Computed values

Compound & Symmetry & Case & Functional & Remark & Result \\
\hline
ScMnBi$_2$O$_6$ & #15 & - & r²SCAN+U & - & E$_f$(V_O) at the surface 1.89 eV \\
OsCd$_8$Hg$_3$Se$_{12}$ & #1 & - & r²SCAN+rVV10 & - & magnetic moment 0.00 μ_B/atom \\
W$_4$Nb & #87 & - & DFT (r2SCAN) & - & incompressibility 288 GPa \\
Pt$_5$Ni$_7$(13$\bar{1}$) surface & #3 & - & DFT (r2SCAN) & on the second side of (13−1), S next to Ni and Pt, H to Pt & dissociative chemisorption energy of H$_2$S with fragments on neighbouring sites at the r²SCAN level -1.78 eV \\
Co$_2$As$_2$O$_5$ & #2 & - & r²SCAN+U & - & theoretical E$_g$^dir 2.81 eV \\
ZnAg$_2$SiO$_4$ & #7 & - & derived from HSE06, and from the study of doping limits (r²SCAN, against HSE06's band edges) & - & separation of the n-type and p-type Fermi-level pinning energies 1.24 eV \\
ThSmPo$_6$(001) surface & #38 & - & r²SCAN+D4 & - & specific surface energy 0.15 J/m2 \\
Dy₄SnTe₃ & I4/mmm & (1 0 0) surface & DFT (r2SCAN) & on (100), next to Dy & dissociative chemisorption energy of NH$_3$ with fragments on neighbouring sites at the r²SCAN level -0.55 eV \\